Calculated properties

Sr3Mg2 (P4/mmm) / r²SCAN (remark: metallic, and in good metals electrons carry most of the heat) / Pugh's ratio B/G 1.61 / speed of sound (longitudinal) 3.57 km s⁻¹ / shear-wave speed c$_s$ 2.08 km s⁻¹ / mean acoustic wave velocity 2.31 km s⁻¹ / Debye temperature θ$_D$ 200 K / glass limit of κ$_{lat}$ 0.36 W m⁻¹ K⁻¹
V$_{11}$CrB$_8$ (P2/m) / r²SCAN / bare Drude plasma energy 3.51 eV / minimum unscreened plasma energy over polarizations 2.95 eV / lowest volume plasmon energy E$_p$ 12.70 eV / solar energy absorption of an opaque layer 42 % / luminous transmittance of a 10 nm thick film 20 % / bandwidth of hyperbolic dispersion 0.00 eV
Y$_3$Rh$_2$Sn (P4/mmm) / r²SCAN / single-crystal elastic constant C11 139 GPa / single-crystal elastic constant C12 64.8 GPa / single-crystal elastic constant C13 68.3 GPa / single-crystal elastic constant C33 127 GPa / single-crystal elastic constant C44 32.2 GPa / single-crystal elastic constant C66 25.1 GPa
C$_8$H$_8$Cl$_2$N$_4$ (P$\bar{1}$) / r2SCAN+rVV10 / Cl 3p electron count per atom (filled states) 5.0 / centre of gravity of the occupied Cl 3p states with respect to the top of the valence band -3.00 eV
Tl$_2$HfI$_6$ (R$\bar{3}$) / r2SCAN+rVV10 shifted to the HSE06 gap / n$_∞$ 2.34 / ε$_∞$ 5.49 / refractive index n (λ = 589 nm) 2.54 / static electronic birefringence 0.089 / Δn at 589 nm 0.126 / Abbe number 7.8
NbNiCuZn (P4mm) / r²SCAN / single-crystal elastic constant C11 234 GPa / single-crystal elastic constant C12 118 GPa / single-crystal elastic constant C13 153 GPa / single-crystal elastic constant C33 193 GPa / single-crystal elastic constant C44 115 GPa / single-crystal elastic constant C66 53.4 GPa
Cr$_2$Os$_3$Ir$_3$ (Pm) / r²SCAN / PDOS(E$_F$) of chromium 3d orbitals per eV per atom of Cr 0.71 / PDOS(E$_F$) of osmium 5d orbitals per eV per atom of Os 0.59 / PDOS(E$_F$) of iridium 5d orbitals per eV per atom of Ir 0.38
WPd$_9$Zn$_2$ (P4/mmm) / r²SCAN / optical reflectivity R at 450 nm 60 % / optical reflectivity R at 550 nm 63 % / optical reflectivity R at 633 nm 68 % / optical reflectivity R at 650 nm 69 %